## Ag3 Au2 La3 [No. 189]
r2SCAN+SOC results
remark: doubtful: it includes the strain energy of another functional's geometry
formation energy per atom: -0.6 eV atom⁻¹

## (001) Al3 Ga2 Zr1 surface [No. 15], 15.6 Å film
PBEsol results
density of states N(E) averaged over approximately EF ± 0.2 eV: 0.293 states/eV per atom

## Mo3 S3 Se5 V1 [No. 156], substitutional Al on the Mo site (Al_Mo) (site 1 of 3), 1 in 9
HSE06 results
density of states N(E) averaged over approximately EF ± 0.4 eV: 0.126 states/eV per atom
spin polarization near the Fermi level: 6.78 %
net μ_spin per cell: 6.107 μ_B
largest local magnetic moment (spin contribution): 1.202 μ_B

## Co1 Ni2 Ru1 Si2 [No. 31]
PBEsol results
enthalpy of mixing ΔH_mix from the Pnma end members CoNiSi and RuNiSi: 25.32 meV/atom
VRH Poisson's ratio: 0.340
aggregate compressional wave velocity VP: 6.387 km/s
polycrystalline transverse sound velocity: 3.145 km/s
Debye temperature from elastic constants: 469.6 K

## Al3As2Sb [P63mc]
WC results
hole eff. mass (directional harmonic avg.): 0.246 m₀

## As1 Cu1 Pb1 S3 [No. 31], neutral As vacancy defect (v_As) (site 2 of 2), 24-atom cell
r2SCAN results
remark: doubtful: the moment doesn't fit the electron count, so bands are partly filled on this k-mesh
net μ_spin per cell: 2.1 μ_B
largest local magnetic moment (spin contribution): 0.297 μ_B

## SrGe2I6 [C2/m]
r2SCAN+rVV10 results
calculated electronic band gap: 2.5 eV

## ordered In0.2Al0.8As0.8Sb0.2 [No. 160]
HSE06 results
formation energy per atom: -0.5 eV atom⁻¹

## Cu1 Pb1 Te2 [No. 129]
r2SCAN+SOC results
calculated electronic band gap: 0.0 eV

## Ge1 Li2 Ra1 Se2 Te2 [No. 42]
MS0 results
remark: doubtful: it includes the strain energy of another functional's geometry
formation energy per atom: -1.1 eV atom⁻¹

## CaPb2Br6, sheet
HSE06 results
calculated widest gap in the density of states around EF: 4.011 eV
calculated gap between the highest occupied and lowest unoccupied levels: 4.011 eV

## La3Co2Ni4 [C2/m], (010) surface, 4.0 Å film
HSE06 results
net magnetic moment μ: 0.3 μ_B/atom

## Ba1 Pd1 Zn2 [No. 160], substitutional Hg on the Zn site (Hg_Zn) (site 2 of 2), 1 in 16
PBEsol results
density of states N(E) averaged over approximately EF ± 0.4 eV: 0.528 states/eV per atom

## (100) Mo2 Nb3 W1 surface [No. 65], 6.8 Å film
HSEsol results
calculated electronic band gap: 0.0 eV

## ordered Ga0.25Al0.75As0.625Sb0.375 [No. 8]
r2SCAN+D4 results
calculated widest gap in the density of states around EF: 0.955 eV
calculated gap between the highest occupied and lowest unoccupied levels: 0.955 eV

## Co1 La1 N3 [No. 12]
DD-RSH-CAM results
calculated widest gap in the density of states around EF: 1.320 eV
calculated gap between the highest occupied and lowest unoccupied levels: 1.320 eV

## K1 Na2 Se4 V1, (100) film, about 11 Å thick (on the ordered crystal's own axes), with Te for the outermost Se
PBEsol results
EA: 4.8 eV

## S1 Se3 Te2 Zr3 [No. 156], substitutional Sc on the Zr site (Sc_Zr) (site 3 of 3), 1 in 12
optB88-vdW results
remark: doubtful: it includes the strain energy of another functional's geometry
substitution energy E_sub: -0.2 eV

## Co2 Ni1 Pd6 [No. 69]
LDA results
calculated electronic band gap: 0.0 eV

## Co3 Fe3 Pt2 [No. 69]
HSE06 results
remark: doubtful: it relaxed to a cell whose proportions differ from the given one's by over 8%
compression modulus: 166 GPa

## β-WSi2, substitutional Fe on the W site (Fe_W), 1 in 9
PBEsol results
substitution energy E_sub: 0.9 eV

## Cu1 In1 Pd6 [No. 123], substitutional Ag on the Pd site (Ag_Pd) (next to 2 Cu, 2 In and 8 Pd), 1 in 24
PBEsol results
substitution energy E_sub: 0.2 eV

## (100) As4 Be1 Cd1 Sn2 surface [No. 82], 14.5 Å film
r2SCAN results
calculated minimum direct band gap: 1.080 eV

## (010) Br3 Li1 Sn1 surface [No. 11], 8.6 Å film
MS2 results
IP: 6.3 eV